Computed values

Crystal; Space group; System; Functional; Remark; E_f [eV]
SnGeSb₂Te₅; Cm, no. 8; neutral interstitial lithium atom, 36-atom host supercell, chemical potentials taken from the elemental phases; DFT-r2SCAN; doubtful: it includes the strain energy of another functional's geometry; -1.7
Ba3Zr2O7; I4/mmm; neutral Ba vacancy (9-fold site), 24-atom cell, from the pure elements; DFT-PBEsol; -; 8.6
Cu₂InGaO₄; C2/m, no. 12; neutral copper vacancy, 32-atom host supercell, chemical potentials taken from the elemental phases; DFT-PBEsol; -; 1.0
HfZrSi₂O₈; I4̄m2, no. 119; neutral oxygen vacancy (site 1 of 2), 36-atom host supercell, chemical potentials taken from the elemental phases; PW91; doubtful: it includes the strain energy of another functional's geometry; 5.6
LuCu₅; F4̄3m, no. 216; neutral lutetium vacancy, lutetium-rich, 24 atoms/cell; PET-OMat-S (machine-learned potential); -; 3.2
ordered Sn₀.₇₅Si₀.₂₅O₂; Cmmm, no. 65; neutral oxygen vacancy (next to 1 Si), 24-atom host supercell, chemical potentials taken from the elemental phases; SevenNet-0 (machine-learned potential); -; 3.9
Mg5Hg3; P63/mcm; neutral Hg vacancy, 32-atom cell, Hg-rich; LAK; doubtful: it includes the strain energy of another functional's geometry; 0.4
WMoSSe3; P3m1; neutral S-on-Se antisite (site 3 of 3), 24-atom cell, from the pure elements; rev-vdW-DF2; -; -0.5
W₂Mo₂Se₇Te; Cm, no. 8; neutral interstitial fluorine atom, 24-atom host supercell, chemical potentials taken from the elemental phases; rVV10; -; -0.7
Ni₂Cu; P3̄m1, no. 164; neutral copper vacancy, nickel-rich, 27 atoms/cell; DFT-PBE; -; 1.3
CaSO4; P6222; neutral Ca vacancy, 36-atom cell, from the pure elements; PET-OMat-S (machine-learned potential); -; 10.6
CdZnP₂S₆; C2, no. 5; neutral sulfur interstitial, 30-atom host supercell, chemical potentials taken from the elemental phases; PBE+D3(BJ); -; 1.7
Ge5Si2C5; Pm; neutral C-on-Si antisite (3-fold site), 24-atom cell, from the pure elements; SCAN; doubtful: it includes the strain energy of another functional's geometry; 3.8
epsilon-Au₃In; -; neutral gold vacancy (site 1 of 2), gold-rich, 32 atoms/cell; DFT-PBEsol; -; 0.4
NaLiNb2O6; R3; neutral Li interstitial, 40-atom cell, from the pure elements; BLYP; doubtful: it includes the strain energy of another functional's geometry; -0.7
InGa₅N₆; P3m1, no. 156; neutral gallium vacancy (site 2 of 5), 36-atom host supercell, chemical potentials taken from the elemental phases; DFT-PBEsol; -; 7.7
FeSi-type cobalt monosilicide; -; neutral interstitial nitrogen atom, silicon-rich, 32 atoms/cell; AM05; doubtful: it includes the strain energy of another functional's geometry; 2.4
NaZnAs; P4/nmm; neutral As-on-Zn antisite, under +2.25% of biaxial strain in the (001) plane, 24-atom cell, from the pure elements; PET-OMat-S (machine-learned potential); -; 1.8
Ti₄TaNbRu₆; I4mm, no. 107; neutral tantalum-on-titanium antisite defect (site 3 of 4), 24-atom host supercell, chemical potentials taken from the elemental phases; PET-MAD-S 1.6 (machine-learned potential); -; 1.0
ordered Ge₀.₄Si₀.₆; R3m, no. 160; neutral germanium vacancy (site 1 of 4), germanium-rich, 40 atoms/cell; PET-OMat-S (machine-learned potential); -; 3.3
K₂TaNbO₆; Amm2, no. 38; neutral oxygen interstitial, 30-atom host supercell, chemical potentials taken from the elemental phases; WC; doubtful: it includes the strain energy of another functional's geometry; 1.3
LaRu₂As₂; I4/mmm, no. 139; neutral ruthenium interstitial, 25-atom host supercell, chemical potentials taken from the elemental phases; DFT-r2SCAN; -; 1.9
W₂MoN₃; R32, no. 155; neutral nitrogen vacancy, 24-atom host supercell, chemical potentials taken from the elemental phases; PET-MAD-S 1.6 (machine-learned potential); -; 0.9
A15 Nb₃Pt; -; neutral niobium-on-platinum antisite defect, platinum-rich, 32 atoms/cell; DFT-PBEsol; -; 2.0